compound & space group & case & theory & remark & total energy with respect to the Pa-3 structure [meV per atom] \\
\hline
1T-NiTe2 & - & - & PBE+D3(BJ) & doubtful & -34.18 \\
CuBr & P63/mmc & - & PBE & doubtful: it includes the strain energy of another functional's geometry & 2.96 \\
1T-MnTe2 & - & - & LDA (VWN) & doubtful: it includes the strain energy of another functional's geometry & -87.38 \\
fluorite MgF2 & - & - & AM05 & doubtful: it includes the strain energy of another functional's geometry & 83.04 \\
RuO2 & Fm-3m & - & r2SCAN & - & 85.27 \\
zinc-blende AlAs & F-43m & - & PW91 & doubtful: it includes the strain energy of another functional's geometry & -155.3 \\
alpha-PbO2-type SnO2 & - & - & MACE-MPA-0 (machine-learned potential) & - & -85.59 \\
rutile HfO2 & P4_2/mnm & initial structure: Imma & PW91 & doubtful: it includes the strain energy of another functional's geometry & -119.2 \\
anatase-type IrO2 & - & - & MACE-MPA-0 (machine-learned potential) & - & 165.6 \\
PtBi2 & P-3m1 & C2/m symmetry prior to optimization & SevenNet-l3i5 (machine-learned potential) & - & 31.98 \\